Computed values

* MgZnSeS (space group #109): GGA-PBEsol formation energy from the elements -0.91 eV/atom
* SrAgSi3 (space group #107), biaxially strained by +2.4% in the (110) plane: HSE computed energy gap 0.00 eV
* YLuNb2O8 (space group #5): GGA-PBEsol average volume per atom 11.9 Å^3/atom
* InGa2P3 (space group #20): GGA-PBEsol computed minimum direct band gap 1.229 eV
* BaLa2Cd (space group #99): LDA (VWN) density of states within about 0.2 eV of the Fermi energy 1.386 states/eV per atom
* MoIr2 (space group Cmcm): r2SCAN+rVV10 formation energy from the elements -0.35 eV/atom
* ScInSe2 (space group #160): SevenNet-l3i5 (machine-learned potential) (remark: without LO-TO splitting) maximum zone-center phonon frequency (no LO-TO splitting) 234 cm-1
* Ta2NbRu6Pt3 (space group C2/m), at 6 GPa: GGA-PBEsol average volume per atom 14.3 Å^3/atom
* Ti3W3Si4 (space group #38): PET-OMAD-S (machine-learned potential) formation energy from the elements -0.60 eV/atom
* SnPbTe2 (space group #166): HISS computed energy gap 0.81 eV
* Na3LiSr2Se4 (space group #8): GGA-PBEsol formation energy from the elements -1.46 eV/atom
* ZnSiN2 (space group P3m1): DFT-LDA electron band mass 0.27 m₀
* V3Ag (space group #223): GGA-PBEsol formation energy from the elements 0.25 eV/atom
* SnSi3Ge4 (space group #156): CHGNet 0.3.0 (machine-learned potential) lowest optical-branch frequency at the BZ center (negative for an imaginary mode) 32.62 cm-1
* Sc4PtAg3 (space group #123): GGA-PBEsol density of states within about 0.2 eV of the Fermi energy 0.814 states/eV per atom, Voigt–Reuss–Hill shear modulus 33.01 GPa, E_Hill 89.47 GPa, elastic constant C11 130.4 GPa, elastic constant C12 92.30 GPa, elastic constant C13 89.52 GPa
* SrTa2O6 (space group P-31m), on the lattice of BaTa2O6: HSE computed energy gap 5.50 eV; vs lab value: unstrained SrTa2O6 (phase not stated): band gap = 4.4 eV (powder)
* BaCu2GeS3Se (space group #1): rVV10 electron band mass 0.46 m₀
* ScGa6AlN8 (space group #111): GFN1-xTB (tight binding) lowest optical-branch frequency at the BZ center (negative for an imaginary mode) 87.39 cm-1
* Zn2STe (space group P3m1), +1.2% biaxial strain in the (11-20) plane: r²SCAN average volume per atom 24.3 Å^3/atom
* CdZn4Se3Te2 (space group #160): r2SCAN+rVV10 average volume per atom 25.8 Å^3/atom
* SnSi4C5 (space group #82): AFQMC atomisation energy per atom 6.125 eV/atom
* Sc2YAlN4 (space group #156), at the lattice parameters of Sc2InAlN4: HSE computed energy gap 3.49 eV
* InSbTeSSe (space group #6): r2SCAN+D3(BJ) formation energy from the elements -0.27 eV/atom
* LaZn3Ge (space group Cm), on the lattice of LaAu3Ge: r²SCAN computed energy gap 0.00 eV